Computed values

compound	space group	case	theory	remark	result
neutral complex [B(HO2)(OH)2] in water	-	trigonal planar, singlet, ligand bound by 1 O, protonated at O; ligand, in any protonation state: peroxide	B3LYP-D4/C-PCM with no outer waters	-	max. harmonic vib. freq. 3803 1/cm
the gas-phase dissociative ionization e⁻ + GaOCl → GaCl + O⁺ + 2 e⁻	-	-	PBE0-D3(BJ)//ωB97X-D3(BJ)	not checked against measurements	0 K thermochemical threshold energy 16.76 eV
OH-terminated amorphous InGaZnO4 (6.9 OH/nm²)	-	reaction O-H* + O-Hf(NEtMe)3* → (O)2Hf(NEtMe)2* + HNEtMe (later ligand exchange; following O-H* + Hf(NEtMe)4 → O-Hf(NEtMe)3* + HNEtMe; the grafted Hf is bonded to two O of the surface), 1.16 nm² simulation cell	r2SCAN+rVV10	not checked against measurements; may be largely strain; one patch of a glass that a learned potential made	pre-desorption reaction energy (to adsorbed products) -0.10 eV
ferroelectric Pca2_1 Hf0.5Zr0.5O2(111) film sandwiched between Ru(0001) electrodes under short-circuit conditions	-	6 cation planes thick, ordered alloy, hcp Ru strained to fit the film, abrupt single-domain model, polarization counted from cubic fluorite, polarized from bottom to top, with one O vacancy just above cation plane 1 from the bottom (by its place in the cubic fluorite), on a site that is threefold in the bulk, one per 45 Å², neutral cell	LDA on r2SCAN+rVV10 geometries	not checked against measurements	energy of vacancy formation (uncorrected, O2 reservoir at 0 K) 5.44 eV
clean Co(0001)	-	surface Co atom (bonded to 9 Co, and to Si of the adsorbate; 0.1 Å below the adsorbate-free surface's top heavy atom) beside reacted Si2Cl6 (split into Cl3Si2 (on Co) and 3 × Cl (on Co)), θ = 1.19 nm⁻²	PBEsol ΔSCF on r2SCAN+rVV10 geometries	its lab check passed, but had no case like this; its calibration, in a metal, may not carry over; other products may be lower; about the mean of a spin-split line	cobalt 2p3/2 electron binding energy below the Fermi level after calibration against a single experimental peak 778.27 eV
CuAu-I ordered In0.5Ga0.5As	-	Si-on-Ga substitution (SiGa), atomically ordered alloy, global-minimum geometry for each charge state q	r2SCAN meta-GGA	not checked against measurements	lowest of the three principal elastic dipole components, charge +1, Fermi level pinned to the VBM (positive = lattice dilation) -2.1 eV; intermediate principal component of the defect elastic dipole in charge state +1, Fermi energy at the valence-band maximum, positive for a defect that expands the host 0.0 eV; maximum eigenvalue of the elastic dipole tensor Pij for q = +1 and EF = E_VBM (positive = expansive) 0.0 eV
polar Pca2₁ Hf0.5Zr0.5O2 containing Mg on 3.12% of cation sites together with compensating O-site vacancies on 1.56% of O sites	-	(111) film with εxx = εyy = -2% in the film plane, one Zr16Hf15MgO63 SQS supercell, all polar units switched together via the tetragonal phase	DFT (PBEsol)	not checked against measurements; the tetragonal structure is distorted	polarisation switching barrier 39.9 meV per formula unit; ΔE between final and initial polarization states, E_final − E_initial, with dopants kept on their original sites 12.9 meV per formula unit; Ps along c (ΔP/2) 53.1 μC cm⁻²
bare Mo(110)	-	reaction F* + SiF3* → SiF4 (ligand's removal by a reducing agent's fragment; following SiF4 → SiF3* + F*; the grafted Si is bonded to three Mo of the surface), 1.12 nm² cell	rev-vdW-DF2//r2SCAN+rVV10	not checked against measurements	reaction energy ΔEr to the isolated products 1.21 eV; pre-desorption reaction energy (to adsorbed products) 0.54 eV; E_des (product) 0.67 eV
dehydrated a-SiO2 (strained, exposed Si sites, 1.4 free OH nm⁻²)	-	surface Si atom (bonded to 5 O; 2.0 Å below the adsorbate-free surface's top heavy atom) beside reacted SiPh(OMe)3 (split into C8H11O2Si (on O) and CH3O (on Si)), θ = 0.69 nm⁻²	PBEsol ΔSCF on r2SCAN+rVV10 geometries	its lab check passed, but had no case like this; one small patch, and a learned potential made the glass; the surface is metastable, as it has a lower form; other products may be lower	Si 2p3/2 BE (vs. E_vac of the adsorbate-free surface, one-point calibration to experiment) 109.27 eV; Si 2p3/2 chemical shift referenced to the substrate's own Si 2p3/2 line 0.70 eV
wurtzite ZnO containing 4.17 at.% beryllium relative to total cations	-	unstressed, disorder represented by a single Zn46Be2O48 quasirandom cell	DFT (PBEsol)	not checked against measurements	vL along c at constant D 6.48 km/s
organosilicate glass (SiCOH) with CH3/Si = 2/3 (Si27C18O45H54 model)	-	reaction Si-O + NH3 → Si-NH2 + H-O of one molecule with one Si-O bond, one site selected for low final-state energy, d(Si–O) = 1.63 Å, ∠Si–O–Si = 138°, attacked Si with 3 O and 1 C neighbors, leaving O with 2 Si	r2SCAN+rVV10	the glass is a bond-switching model	calculated band gap at Γ of the host cell before the molecule is added 6.23 eV; calculated cell bandgap at the Γ point with the molecule adjacent, prior to reaction 5.25 eV; calculated transition-state band gap at Γ 4.91 eV; calculated Γ-point band gap of the product supercell 5.54 eV
Al	Fm-3m	Si-F pair (Si on Al's site and F off-centre on a vacant Al site), 108-site supercell	RPBE on rescaled r2SCAN geometries	not checked against measurements; takes r2SCAN's k-mesh correction, which is too large for this functional; may include binding to the vacancy beside F; only an order of magnitude, with no vibrational entropy	base-10 logarithm of the mass-action constant for pair formation at 100 °C (dilute solution, concentrations per host atom) 1.9; base-10 logarithm of the mass-action constant for pair formation at 400 °C (dilute solution, concentrations per host atom) 1.6